First-principles data

[r²SCAN] PtHfO4 (Pnma, no. 62): ΔEf = -2.07 eV per atom
[G0W0@r²SCAN (with r²SCAN's spin-orbit coupling added)] orthorhombic ZnSiN2 (Pna21): theoretical G0W0+SOC direct band gap = 5.55 eV, theoretical ΔEg (direct minus fundamental, SOC-corrected G0W0) = 0.32 eV